r2SCAN meta-GGA run on Sc-Os-Ag compound Sc₈OsAg₂ (C2/m) finished: Fermi-level DOS projected onto Sc 3d orbitals (per eV per Sc atom) = 0.30, Fermi-level DOS projected onto Os 5d orbitals (per eV per Os atom) = 0.053, Fermi-level DOS projected onto Ag 4d orbitals (per eV per Ag atom) = 0.024
r2SCAN meta-GGA run on BaAg2Zn3 (Cmcm) finished: Fermi-level DOS projected onto Ba 5d orbitals (per eV per Ba atom) = 0.91, Fermi-level DOS projected onto Ag 4d orbitals (per eV per Ag atom) = 0.041, Fermi-level DOS projected onto Zn 3d orbitals (per eV per Zn atom) = 0.006
r2SCAN meta-GGA run on Ca2PdGa6 (C2/m) finished: Fermi-level DOS projected onto Ca 3d orbitals (per eV per Ca atom) = 0.31, Fermi-level DOS projected onto Pd 4d orbitals (per eV per Pd atom) = 0.25, Fermi-level DOS projected onto Ga 4s orbitals (per eV per Ga atom) = 0.068, Fermi-level DOS projected onto Ga 4p orbitals (per eV per Ga atom) = 0.24
r2SCAN meta-GGA run on Y13Mg2 (P-1) finished: Fermi-level DOS projected onto Y 4d orbitals (per eV per Y atom) = 0.78
r2SCAN meta-GGA run on V-Ru-Be compound VRu₂Be (P4/mmm) finished: Fermi-level DOS projected onto V 3d orbitals (per eV per V atom) = 0.32, Fermi-level DOS projected onto Ru 4d orbitals (per eV per Ru atom) = 0.63
r2SCAN meta-GGA run on La-Ir-Cu compound La₂IrCu₃ (Fmmm) finished: Fermi-level DOS projected onto La 5d orbitals (per eV per La atom) = 0.85, Fermi-level DOS projected onto La 4f orbitals (per eV per La atom) = 0.073, Fermi-level DOS projected onto Ir 5d orbitals (per eV per Ir atom) = 0.33, Fermi-level DOS projected onto Cu 3d orbitals (per eV per Cu atom) = 0.084
r2SCAN meta-GGA run on Y-Co-In compound YCo₂In (Pmma) finished: Fermi-level DOS projected onto Y 4d orbitals (per eV per Y atom) = 0.58, Fermi-level DOS projected onto Co 3d orbitals (per eV per Co atom) = 0.60, Fermi-level DOS projected onto In 5s orbitals (per eV per In atom) = 0.022, Fermi-level DOS projected onto In 5p orbitals (per eV per In atom) = 0.23
r2SCAN meta-GGA run on Mn2Rh5GeB2 (P4/mbm) finished: Fermi-level DOS projected onto Mn 3d orbitals (per eV per Mn atom) = 0.069, Fermi-level DOS projected onto Rh 4d orbitals (per eV per Rh atom) = 0.28, Fermi-level DOS projected onto Ge 4s orbitals (per eV per Ge atom) = 0.002, Fermi-level DOS projected onto Ge 4p orbitals (per eV per Ge atom) = 0.082, Fermi-level DOS projected onto B 2p orbitals (per eV per B atom) = 0.071
r2SCAN meta-GGA run on Hf-Cd compound HfCd (P4/nmm) finished: Fermi-level DOS projected onto Hf 5d orbitals (per eV per Hf atom) = 0.67, Fermi-level DOS projected onto Cd 4d orbitals (per eV per Cd atom) = 0.006
r2SCAN meta-GGA run on yttrium aluminum selenide Y₄AlSe₃ (Pm3̄m) finished: Fermi-level DOS projected onto Y 4d orbitals (per eV per Y atom) = 0.47, Fermi-level DOS projected onto Al 3p orbitals (per eV per Al atom) = 0.26, Fermi-level DOS projected onto Se 4p orbitals (per eV per Se atom) = 0.046
r2SCAN meta-GGA run on Fe-Pt compound Fe₅Pt (Cmmm) finished: Fermi-level DOS projected onto Fe 3d orbitals (per eV per Fe atom) = 0.41, Fermi-level DOS projected onto Pt 5d orbitals (per eV per Pt atom) = 0.17
r2SCAN meta-GGA run on Rh7Sn3 (C2/m) finished: Fermi-level DOS projected onto Rh 4d orbitals (per eV per Rh atom) = 0.70, Fermi-level DOS projected onto Sn 5s orbitals (per eV per Sn atom) = 0.054, Fermi-level DOS projected onto Sn 5p orbitals (per eV per Sn atom) = 0.10